Within HSE06, NaMnBi [P4/nmm] is found to have a hole conductivity effective mass (directional harmonic mean) of 0.245 mₑ and a highest spin moment of any atom of 4.528 μ_B. In experiments on it, the ordered moment is 4.58 μB (PbFCl type, for Mn, extrapolated to 0 K).

the francium cesium manganese fluoride FrCsMnF5 [Pmmm, no. 47] was studied in r²SCAN, where its hole conductivity effective mass (directional harmonic mean) equals 2.759 mₑ, its VRH shear modulus G equals 12.99 GPa, its polycrystalline Young's modulus (Hill) equals 32.91 GPa, its highest spin moment of any atom equals 3.413 μ_B, its polycrystalline Poisson's ratio ν (Hill average) equals 0.267 and its isotropic aggregate VP equals 2.942 km/s.

carbon diselenide [P42/mnm, no. 136] was studied in rev-vdW-DF2 (remark: doubtful), where its hole conductivity effective mass (directional harmonic mean) equals 1.551 mₑ.

Within r²SCAN, the zinc gallium selenide Zn3Ga2Se6 [R3, no. 146] (+2% biaxial strain in (10-10), no Poisson relaxation) (remark: doubtful: two programs disagree under PBEsol) is found to have a hole conductivity effective mass (directional harmonic mean) of 0.783 mₑ.

Within PBEsol, CuAlTiSe4 [I-4] (remark: doubtful) is found to have a hole conductivity effective mass (directional harmonic mean) of 0.789 mₑ.

Within HSE06, Ba2MgMoO6 [Fm-3m] (remark: doubtful: two programs disagree under PBEsol) is found to have a hole conductivity effective mass (directional harmonic mean) of 1.751 mₑ.

C32H34N2O2Te2 [P-1] was studied in rVV10, where its hole conductivity effective mass (directional harmonic mean) equals 2.654 mₑ, its VRH shear modulus G equals 4.67 GPa, its polycrystalline Young's modulus (Hill) equals 12.41 GPa and its polycrystalline Poisson's ratio ν (Hill average) equals 0.328.

C18H8B2N4O4 [P-1] (at 1 GPa) was studied in rVV10 (remark: doubtful), where its hole conductivity effective mass (directional harmonic mean) equals 0.999 mₑ.

Ho2CN2O2 [P-3m1, no. 164] was studied in PBEsol (remark: doubtful), where its hole conductivity effective mass (directional harmonic mean) equals 7.429 mₑ.

C6H10N4O [P-1, no. 2] was studied in HSE06+D3 (remark: doubtful), where its hole conductivity effective mass (directional harmonic mean) equals 5.252 mₑ.

Within BEEF-vdW, the silver aluminum titanium telluride AgAlTiTe4 [I-4, no. 82] (remark: doubtful) is found to have a hole conductivity effective mass (directional harmonic mean) of 0.692 mₑ.

Within r²SCAN, MgSc2SiSe6 [R-3, no. 148] is found to have a hole conductivity effective mass (directional harmonic mean) of 0.256 mₑ, a VRH shear modulus G of 27.93 GPa, a polycrystalline Young's modulus (Hill) of 71.33 GPa, an elastic stiffness constant C11 of 87.95 GPa and an elastic stiffness constant C12 of 30.23 GPa.

Within r²SCAN+rVV10, the barium aluminum zirconium oxide BaAl2ZrO6 [P21/c, no. 14] (at a pressure of 5 GPa) is found to have a hole conductivity effective mass (directional harmonic mean) of 1.488 mₑ.

the tin titanium oxide Sn2TiO4 [P42/mbc, no. 135] (+3% axial strain in the [110] direction) was studied in PBEsol, where its hole conductivity effective mass (directional harmonic mean) equals 0.802 mₑ, its strain energy equals 4.214 meV/atom and its tension-positive uniaxial stress equals 3.147 GPa.

C14H20MnN2S10 [P-1] was studied in optB88-vdW (remark: doubtful), where its hole conductivity effective mass (directional harmonic mean) equals 2.632 mₑ.

the magnesium tungsten nitride MgWN2 [P63/mmc, no. 194] (under biaxial strain of -1% in the (0001) plane) was studied in mBJ, where its hole conductivity effective mass (directional harmonic mean) equals 0.421 mₑ.

Within vdW-DF-cx, TlNa2Bi intermetallic [Pmmn, no. 59] (remark: doubtful: the gap is so narrow that the bands may be inverted) is found to have a hole conductivity effective mass (directional harmonic mean) of 0.278 mₑ.

ThSeF2 [Pmmn, no. 59] (fixed ThSF2 cell) was studied in PBEsol, where its hole conductivity effective mass (directional harmonic mean) equals 0.488 mₑ, its VRH shear modulus G equals 55.24 GPa, its polycrystalline Young's modulus (Hill) equals 148.0 GPa, its polycrystalline Poisson's ratio ν (Hill average) equals 0.340 and its isotropic aggregate VP equals 4.985 km/s.

the barium thallium niobium oxide Ba2TlNbO6 [Fm-3m, no. 225] was studied in r²SCAN (remark: doubtful), where its hole conductivity effective mass (directional harmonic mean) equals 0.665 mₑ.

Within PBEsol, Ag4ScGaB2S8 [C2, no. 5] is found to have a hole conductivity effective mass (directional harmonic mean) of 1.287 mₑ.

Cr2Se2ClI [Pmm2, no. 25] was studied in r²SCAN, where its hole conductivity effective mass (directional harmonic mean) equals 0.400 mₑ and its highest spin moment of any atom equals 3.152 μ_B.

rutile stannic oxide [P42/mnm, no. 136] (under biaxial strain of -3% in the (100) plane) was studied in WC, where its hole conductivity effective mass (directional harmonic mean) equals 1.969 mₑ, its strain energy equals 14.29 meV/atom and its mean in-plane stress (negative in compression) equals -6.140 GPa.

Within r²SCAN+D4, C38H52N2Te2 [P-1, no. 2] is found to have a hole conductivity effective mass (directional harmonic mean) of 2.553 mₑ.

Within rev-vdW-DF2, C22H12Te4 [P-1] (remark: doubtful) is found to have a hole conductivity effective mass (directional harmonic mean) of 2.479 mₑ.

Within PBEsol, B4P3As [P3m1, no. 156] is found to have a hole conductivity effective mass (directional harmonic mean) of 0.336 mₑ, a VRH shear modulus G of 153.7 GPa, a polycrystalline Young's modulus (Hill) of 350.4 GPa, an elastic stiffness constant C11 of 390.0 GPa and an elastic stiffness constant C12 of 62.65 GPa.

the cesium indium molybdenum oxide CsInMo2O8 [P-3m1, no. 164] (+2.4% [11-20] uniaxial strain, lateral dimensions fixed) was studied in r²SCAN (remark: doubtful), where its hole conductivity effective mass (directional harmonic mean) equals 3.500 mₑ.

Within SCAN, CsRbAgBi intermetallic [Amm2, no. 38] is found to have a hole conductivity effective mass (directional harmonic mean) of 2.149 mₑ and a structural energy difference relative to the P21/m form of 9.53 meV/atom.

C12H6S6 [C2/c, no. 15] was studied in PBEsol+D3(BJ) (remark: doubtful), where its hole conductivity effective mass (directional harmonic mean) equals 2.983 mₑ.

Within LDA, GaBN2 [P-4m2, no. 115] (+1% axial strain in the [110] direction) (remark: doubtful: the result may have an error that comes from the set-up or the analysis) is found to have a hole conductivity effective mass (directional harmonic mean) of 0.577 mₑ.

Within r²SCAN, GaAl2BN4 [P2/m, no. 10] is found to have a hole conductivity effective mass (directional harmonic mean) of 0.621 mₑ.

Within r²SCAN, BaSnZrTiO6 [P4mm, no. 99] (-2.25% biaxial strain in (001), no Poisson relaxation) (remark: doubtful) is found to have a hole conductivity effective mass (directional harmonic mean) of 0.731 mₑ.

Within LDA, Sn2SeTe [Cm, no. 8] (fixed Pb2SeTe cell) (remark: doubtful: the gap is so narrow that the bands may be inverted) is found to have a hole conductivity effective mass (directional harmonic mean) of 0.140 mₑ.